According to r²SCAN, Pd4In3Sb5 in #215 has a compression modulus of 91 GPa. At the r²SCAN+D4 level, 1T-HfSe2 in #164 shows a shear modulus of 22 GPa and a Young's modulus of elasticity of 53 GPa. At the r²SCAN level, Ir16Al16H in I4/mmm (no spin) shows a ΔE_f of -0.96 eV/atom. At the r²SCAN+rVV10 level, Ba2HgSe2 in #132 shows a shear modulus of 10 GPa and a Young's modulus of elasticity of 28 GPa. According to HSE, CuZn14Ga3Al6TaV7N32 in #1 has a theoretical E_gap of 2.12 eV. At the r²SCAN level, the V5GaC2 (010) surface in #71 shows a work function of 3.62 eV. According to r²SCAN, Sc6HfNb5O24 in #2 has a compression modulus of 164 GPa. At the the study of adsorption in HSE06 (starting from r²SCAN+rVV10's structures) level, the (110) surface of AgMg3PdVO4(PO4)2 in C2/c (slab: large) shows a HSE06 adsorption energy of CO of -0.87 eV. At the r²SCAN level, AgSbO3 in #167 shows a D_calc of 7.75 g/cm3, an energy above the convex hull of competing phases of 87 meV per atom and an energy of cohesion of 3.85 eV/atom. According to r²SCAN, Ta4Ru5Rh in #12 has a D_calc of 14.42 g/cm3, an energy above the convex hull of competing phases of 5 meV per atom, an energy of cohesion of 7.31 eV/atom and a DOS(E_F) of 0.44 per eV per atom. According to r²SCAN+rVV10, the (11-20) surface of LaGe2 in P6/mmm has a work function of 3.54 eV. According to r²SCAN, HfFeOs2Al2 in #164 has a V/N of 14.6 Å³/atom. According to GGA-PBEsol, Mg2MnTiN4 in #10 has a D_calc of 4.63 g/cm3 and an energy above the convex hull of competing phases of 22 meV per atom. At the r²SCAN+rVV10 level, KCu9 in #162 shows a ΔE_f of 0.15 eV/atom. At the r²SCAN level, Na2LiPd2 in #139 shows a ΔE_f of -0.15 eV/atom. At the r²SCAN+rVV10 level, CsIr4Ga3 in #123 shows a D_calc of 10.77 g/cm3, an energy above the convex hull of competing phases of 419 meV per atom, an energy of cohesion of 4.94 eV/atom and a DOS(E_F) of 0.85 per eV per atom. At the r²SCAN level, Cu3PSe2S2 in #7 shows a D_calc of 4.92 g/cm3, an energy above the convex hull of competing phases of 8 meV per atom and an energy of cohesion of 3.54 eV/atom. According to r²SCAN, ordered PdSb0.5AsP0.5 in #4 has a shear modulus of 56 GPa and a Young's modulus of elasticity of 146 GPa. At the r²SCAN+rVV10, against HSE06's band edges level, a H interstitial defect (H_i) in SbTe2 in #12 shows a donor ionization energy of 0.42 eV, an acceptor CTL w.r.t. VBM of 0.13 eV, a depth of the defect's deepest level from the nearer band edge of 0.13 eV and a formation energy of interstitial H⁺ with the Fermi level at the valence band maximum of 1.45 eV. According to HSE, Ca3YO3N in I-42m has a theoretical direct band gap of 3.30 eV. According to r²SCAN, La4GaIr3O12 in P-1 has a theoretical E_gap of 1.41 eV. At the r²SCAN level, a neutral Al vacancy in AlTi4N4 in P63/mmc (Al-rich) shows an energy of formation of 2.62 eV. At the r²SCAN+rVV10 level, the ordered Sr0.5Ca0.5HfO3 (001) surface in #26 shows an E_surf of 1.68 J m-2. At the r²SCAN level, Sr3Cu2O6 in I4/mmm shows a site magnetic moment (max.) of 0.68 μ_B, a saturation magnetic polarisation J_s of 0.00 T, an absolute value of the spin polarization at E_F of 0.00 % and an energy gain of the FM state over the most stable alternative spin configuration of -39 meV per magnetic atom. According to r²SCAN+rVV10, Cs2Ba5S2 in #164 has a ΔE_f of -1.02 eV/atom. According to r²SCAN, against HSE06's band edges, substitutional Na on the Ca site (Na_Ca) in Ca4CdO5 in #166 has a dopant acceptor level above the VBM of 0.70 eV and a depth of the defect's deepest level from the nearer band edge of 0.70 eV. According to r²SCAN, Nb4O5 in P42/nmc has a magnetic moment of 0.00 μB per atom. At the r²SCAN level, spinel CdCr2O4 in #227 shows a magnetic moment of 0.00 μB per atom. According to HSE06+D3, Cs2LiGaAs2 in #64 has a theoretical E_gap of 1.41 eV. According to r²SCAN+rVV10, HgBe3Te4 in #186 has a V/N of 25.1 Å³/atom. At the r²SCAN level, GaTi4Si3Se4 in #111 shows a compression modulus of 107 GPa. According to r²SCAN, LaY2O4 in #63 has a shear modulus of 73 GPa and a Young's modulus of elasticity of 188 GPa.